First-principles data

Compound & Space group & Method & Shear modulus [GPa] & Young's modulus [GPa] \\
\hline
tetragonal Nb$_{5}$Ge$_{3}$ & - & r2SCAN meta-GGA & 102 & 260 \\
Gd2W3O12 & C2/c & r2SCAN meta-GGA & 37 & 96 \\
Pd$_{5}$Li$_{2}$Si & Pbam & r2SCAN meta-GGA & 55 & 145 \\
MnZnCl$_{4}$ & R$\bar{3}$m & r2SCAN+U+rVV10 & 13 & 33 \\
ordered Hf$_{0.5}$Ti$_{0.5}$N & R$\bar{3}$m & GGA-PBEsol & 179 & 444 \\
SnRh$_{5}$Hf$_{2}$ & Pbam & r2SCAN meta-GGA & 100 & 261 \\
ZrSc$_{7}$B$_{24}$O$_{48}$ & P1 & r2SCAN meta-GGA & 26 & 65 \\
NdTlTe$_{4}$ & P4/nbm & r2SCAN+rVV10 & 19 & 49 \\
Sb$_{3}$Te$_{2}$Se$_{2}$ & C2/m & r2SCAN+rVV10 & 11 & 31 \\
Y4Ga2N & I4/mmm & GGA-PBEsol & 36 & 94 \\
YZnSn2 & P4/nmm & r2SCAN meta-GGA & 36 & 91 \\
SnPbTe$_{2}$ & R$\bar{3}$m & r2SCAN+rVV10 & 30 & 73 \\